crystal; symmetry; method; remark; result
Ti-Mn-Ru compound TiMnRu₂; P4/mmm; MACE-MPA-0 (machine-learned potential); -; "modulus of rigidity (Hill average) 115.5 GPa; modulus of elasticity (Hill average) 297.8 GPa; second-order elastic constant C11 392.7 GPa; second-order elastic constant C12 170.3 GPa; second-order elastic constant C13 157.2 GPa; second-order elastic constant C33 368.5 GPa"
Fe-Co-Sn compound Fe₃Co₄Sn; P4/mmm; PET-OMat-S (machine-learned potential); -; "modulus of rigidity (Hill average) 63.24 GPa; modulus of elasticity (Hill average) 167.8 GPa; second-order elastic constant C11 271.9 GPa; second-order elastic constant C12 60.75 GPa; second-order elastic constant C13 145.7 GPa; second-order elastic constant C33 201.1 GPa"
Y-Ni-Sn compound Y₃Ni₃Sn; Cmcm; MACE-MPA-0 (machine-learned potential); -; "modulus of rigidity (Hill average) 29.23 GPa; modulus of elasticity (Hill average) 78.40 GPa; isotropic Poisson ratio (VRH) 0.341; polycrystalline longitudinal sound velocity 4.308 km/s; isotropic aggregate VS 2.115 km/s; Debye temperature from elastic constants 258.8 K"
NaAg₂YCl₆ (sodium silver yttrium chloride); R3; DFT (r2SCAN); -; "modulus of rigidity (Hill average) 8.32 GPa; modulus of elasticity (Hill average) 23.02 GPa; second-order elastic constant C11 44.80 GPa; second-order elastic constant C12 28.61 GPa; second-order elastic constant C13 27.63 GPa"
MgScPt4Si2; Amm2; PET-OMAD-S (machine-learned potential); -; "modulus of rigidity (Hill average) 65.23 GPa; modulus of elasticity (Hill average) 172.8 GPa; isotropic Poisson ratio (VRH) 0.325; polycrystalline longitudinal sound velocity 4.548 km/s; isotropic aggregate VS 2.317 km/s; Debye temperature from elastic constants 310.2 K"
Zn₄Cd₂Mg₆Te₃Se₉; Pm; PET-OMat-S (machine-learned potential); -; "modulus of rigidity (Hill average) 16.80 GPa; modulus of elasticity (Hill average) 44.64 GPa; isotropic Poisson ratio (VRH) 0.328; polycrystalline longitudinal sound velocity 3.926 km/s; isotropic aggregate VS 1.984 km/s; Debye temperature from elastic constants 218.2 K"
LiCs₂SbCl₆; Fm3̄m; PET-OMAD-S (machine-learned potential); -; "modulus of rigidity (Hill average) 11.65 GPa; modulus of elasticity (Hill average) 29.67 GPa; second-order elastic constant C11 36.04 GPa; second-order elastic constant C12 14.69 GPa; second-order elastic constant C44 12.35 GPa; isotropic Poisson ratio (VRH) 0.273"
Heusler Fe₂TiGe; -; SG4; -; "modulus of rigidity (Hill average) 140.7 GPa; modulus of elasticity (Hill average) 351.7 GPa; second-order elastic constant C11 419.7 GPa; second-order elastic constant C12 141.9 GPa; second-order elastic constant C44 141.9 GPa; isotropic Poisson ratio (VRH) 0.250"
In₂Ga₂Al₃P₇ (indium gallium aluminum phosphide); R3m; PET-MAD-S 1.6 (machine-learned potential); -; "modulus of rigidity (Hill average) 41.71 GPa; modulus of elasticity (Hill average) 105.5 GPa; second-order elastic constant C11 136.5 GPa; second-order elastic constant C12 46.39 GPa; second-order elastic constant C13 38.06 GPa; second-order elastic constant C33 154.5 GPa"
Rh-Pd-Pt compound Rh₆PdPt; Cmmm; MACE-MPA-0 (machine-learned potential); -; "modulus of rigidity (Hill average) 119.2 GPa; modulus of elasticity (Hill average) 309.2 GPa; isotropic Poisson ratio (VRH) 0.297; polycrystalline longitudinal sound velocity 5.587 km/s; isotropic aggregate VS 3.004 km/s; Debye temperature from elastic constants 410.1 K"
Pt-Ni-Mg compound Pt₃Ni₃Mg₂; Pmmm; SevenNet-0 (machine-learned potential); -; "modulus of rigidity (Hill average) 42.47 GPa; modulus of elasticity (Hill average) 117.0 GPa; isotropic Poisson ratio (VRH) 0.377; polycrystalline longitudinal sound velocity 4.212 km/s; isotropic aggregate VS 1.872 km/s; Debye temperature from elastic constants 261.7 K"
KUF₆ (potassium uranium fluoride); R3̄; DFT (r2SCAN); doubtful; "modulus of rigidity (Hill average) 10.13 GPa; modulus of elasticity (Hill average) 25.67 GPa; second-order elastic constant C11 43.37 GPa; second-order elastic constant C12 15.15 GPa; second-order elastic constant C13 3.88 GPa; second-order elastic constant C33 35.56 GPa"